Computed values

| formula | symmetry | system | functional | remark | result | lab value |
|---|---|---|---|---|---|---|
| ilmenite-type MnSnO3 | R-3 | +1.5% shear strain between [11-20] and [0001] | DFT-PBEsol | not the ground state | largest atomic spin magnetic moment 4.435 μB; E_strain 0.312 meV atom⁻¹; shearing stress (τ) 0.562 GPa | - |
| PtNiGeSi | P2_1/m | - | AM05 | doubtful: it includes the strain energy of another functional's geometry | E_form -0.6 eV atom⁻¹ | - |
| Cu2Ga2S3Se | C2 | - | DFT-PBEsol | - | atomic volume 19 Å3/atom | - |
| AuAg2Sb | P-6m2 | - | DFT (r2SCAN) | doubtful | average Fermi velocity 10.07 10⁵ m/s | - |
| YSc2Al2N5 | R3m | R3m ordering, 10% unlike pairs | PET-OMAD-S (machine-learned potential) | - | E_form -1.6 eV atom⁻¹ | - |
| SiO2 | P6222 | +1% uniaxial strain along [0001] | PET-OMAD-S (machine-learned potential) | - | E_strain 0.435 meV atom⁻¹; applied uniaxial stress (σ > 0 for tension) 0.996 GPa | - |
| Au2HgInSn | P-6m2 | - | MACE-MPA-0 (machine-learned potential) | - | atomic volume 25 Å3/atom | - |
| CoNi2Pd2 | R3m | - | AM05 | doubtful: it includes the strain energy of another functional's geometry | E_form 0.1 eV atom⁻¹ | - |
| MnSbS3 | R-3 | -2.4% biaxial strain in the (0001) plane, other dimensions held | hybrid DFT (HSE06) | - | calculated bandgap 0.5 eV | - |
| NiAs-type SnCu | P63/mmc | +2.25% uniaxial strain along [0001] | DFT-PBE | - | lattice parameter a 4.180 Å; c 5.183 Å; D_calc 7.718 g/cc; average nearest-neighbor distance ⟨dNN⟩ 2.665 Å; min. Sn–1NN distance 2.739 Å; longest center-to-vertex distance in the Sn coordination polyhedron 2.739 Å | unstrained SnCu (NiAs type (B8), P63/mmc): a = 4.2, c = 5.1 Å |
| NaMnGe3O8 | P-1 | - | PBE+U | - | E_form -2.0 eV atom⁻¹ | - |
| CoCuSi4 | R-3m | biaxial ε∥ = +4.5%, (0001) plane | BLYP | - | electronic density of states near the Fermi level (within about 0.2 eV) 0.364 states/eV per atom; E_strain 31.95 meV atom⁻¹; average in-plane stress (tensile positive) 7.465 GPa | - |
| K4AgAuSbAs | Cm | biaxial ε∥ = +1.5%, (001) plane | DFT-PBEsol | - | longest center-to-vertex distance in the Ag coordination polyhedron 2.674 Å; (001) out-of-plane strain -1.247 % | - |
| In2PN | P3m1 | pressurized to 2 GPa | AM05 | - | atomic volume 20 Å3/atom | - |
| CaBaSn2O6 | P4/mmm | - | DFT-PBE | - | compression modulus 140 GPa | - |
| MgPbGe2N4 | Cm | - | DFT-PBE | - | lattice parameter a 9.289 Å; unit-cell edge length b 5.672 Å; c 5.262 Å; D_calc 6.253 g/cc; average nearest-neighbor distance ⟨dNN⟩ 1.944 Å; angle β between the conventional lattice vectors a and c 124.0 ° | - |
| ordered In0.5Al0.5P | P-4m2 | under uniaxial strain of -0.5% in the [001] direction | GFN1-xTB (tight binding) | - | E_strain 0.091 meV atom⁻¹; applied uniaxial stress (σ > 0 for tension) -0.244 GPa | - |
| CoNi2Cu | I-4m2 | - | DFT-PBEsol | - | ħω_p,c 5.430 eV; orientationally averaged ρλ figure of merit 6.923 10⁻¹⁶ Ω m²; ab-plane ρ × λ 6.084 10⁻¹⁶ Ω m²; ρλ figure of merit for c-axis transport 9.558 10⁻¹⁶ Ω m² | - |
| SiGe2N4 | Pm | - | MACE-MPA-0 (machine-learned potential) | - | atomic volume 12 Å3/atom | - |
| LiInTe2 | P3m1 | +0.75% biaxial strain in the (0001) plane | DFT-PBE | - | softest optical mode frequency at q = 0 (negative if unstable) 29.86 cm⁻¹ | - |
| LaB5C | P4mm | - | MACE-MPA-0 (machine-learned potential) | - | softest optical mode frequency at q = 0 (negative if unstable) 161.4 cm⁻¹ | - |
| Ti2S2SeTe | P3m1 | using the Sn2S2SeTe cell parameters | vdW-DF-cx | - | calculated bandgap 0.0 eV | - |
| Cd2In2O5 | P-3m1 | - | PBE+D3(BJ) | - | electron effective mass 0.16 m0 | - |
| TaGe | F-43m | - | MACE-MPA-0 (machine-learned potential) | - | atomic volume 24 Å3/atom | - |